Computed values

Q: What does PBEsol give for Hf2ZrGeSi2N8 in C2 (-1% uniaxial strain along [010]) (remark: doubtful: the differences between the cells may be largely numerical noise or rounding)?
A: The m_e* is 0.65 m0.